DFT results

At the r2SCAN on r2SCAN+rVV10 geometries level, a C atom (in C6H18N3Sn; bonded to 3 H and N; C-N 1.47 Å; one of 5 alike) of reacted Sn(NMe2)4 (split into C6H18N3Sn (on Ru) and C2H6N (on Ru)) on Ru(0001), with a quarter layer of O in hcp hollows (2×2) (coverage 0.99 per nm²) (remark: other products may be lower) shows a net Bader charge of the carbon atom in the ground state of 0.27 e, a final-state Bader charge of C, including the core-hole charge of -0.81 e, a change in adsorbate Bader electron population from the ground state to the core-hole state (overestimates electron transfer) of 0.57 and a range of initial-state C 1s core-level shifts among like atoms (max − min) of 0.26 eV.
According to r2SCAN on r2SCAN+rVV10 geometries, a C atom (in C7H8OSi; bonded to H and 2 C; one of 5 alike) of the adsorbed product of the step O-H* + O-SiPh(OMe)2* → (O)2SiPh(OMe)* + MeOH (earlier: SiPh(OMe)3 binds at O-H and loses OMe as MeOH) on amorphous SiO2 with 4.1 OH per nm² (coverage 0.69 per nm²) (remark: one small patch, and a learned potential made the glass; the surface is metastable, as it has a lower form; the product may have lower forms) has a net Bader charge of the carbon atom in the ground state of -0.05 e, a final-state Bader charge of C, including the core-hole charge of -1.22 e, a change in adsorbate Bader electron population from the ground state to the core-hole state (overestimates electron transfer) of 0.08 and a range of initial-state C 1s core-level shifts among like atoms (max − min) of 0.19 eV.
According to r2SCAN on r2SCAN+rVV10 geometries, a surface C atom (bonded to 3 H, and to C of the adsorbate; 2.1 Å above the adsorbate-free surface's top heavy atom) beside reacted CO2 (turned into C2H3O2 (with CH3 from the slab, on Si)) on Si(111) slab with every first-layer Si terminated by a single CH₃ (adsorbed at an areal density of 0.87/nm²) (remark: other products may be lower) has a net Bader charge of the carbon atom in the ground state of -0.03 e and a final-state Bader charge of C, including the core-hole charge of -1.11 e.
At the r2SCAN on r2SCAN+rVV10 geometries level, a C atom (bonded to 2 H, C and Ga) of intact adsorbed GaEt3 on clean (100) surface of TiN (adsorbed at an areal density of 0.86/nm²) (remark: the hole is probably overscreened in this small cell) shows a final-state Bader charge of C, including the core-hole charge of -1.15 e and a change in adsorbate Bader electron population from the ground state to the core-hole state (overestimates electron transfer) of 0.42.
According to r2SCAN on r2SCAN+rVV10 geometries, a C atom (in a molecule with no bond to the surface; bonded to 3 F and C; one of 2 alike) of intact adsorbed hexafluoroacetylacetone (enol) on hydroxylated α-Al₂O₃(0001) termination with 15.3 μ-OH/nm² (adsorbed at an areal density of 0.73/nm²) (remark: at best metastable, as a reacted form is lower) has a net Bader charge of the carbon atom in the ground state of 1.87 e and a range of initial-state C 1s core-level shifts among like atoms (max − min) of 0.31 eV.
At the r2SCAN on r2SCAN+rVV10 geometries level, a C atom (bonded to 3 H and N; one of 8 alike) of intact adsorbed Sn(NMe2)4 on amorphous Si₃N₄ slab terminated by NH₂ (4.3 nm⁻²) and NH (4.3 nm⁻²) (adsorbed at an areal density of 0.86/nm²) (remark: one small patch, and a learned potential made the glass; the surface is metastable, as it has a lower form; partly dissociated, with a bond stretched by over 18%; a bond of the surface opens) shows a net Bader charge of the carbon atom in the ground state of 0.36 e, a final-state Bader charge of C, including the core-hole charge of -0.78 e, a change in adsorbate Bader electron population from the ground state to the core-hole state (overestimates electron transfer) of 0.10 and a range of initial-state C 1s core-level shifts among like atoms (max − min) of 0.34 eV.
At the r2SCAN on r2SCAN+rVV10 geometries level, a C atom (in CH3S; bonded to 3 H and S) of reacted MeSH (split into CH3S (on Mo) and H (on Mo)) on bare Mo(110) surface (adsorbed at an areal density of 0.89/nm²) (remark: other products may be lower) shows a net Bader charge of the carbon atom in the ground state of -0.12 e, a final-state Bader charge of C, including the core-hole charge of -1.09 e and a change in adsorbate Bader electron population from the ground state to the core-hole state (overestimates electron transfer) of 0.72.
At the r2SCAN on r2SCAN+rVV10 geometries level, a surface C atom (bonded to 4 C; 0.5 Å below the surface's top heavy atom; one of 16 alike) of diamond(111), with one H on each top C atom shows a net Bader charge of the carbon atom in the ground state of 0.03 e and a final-state Bader charge of C, including the core-hole charge of -1.01 e.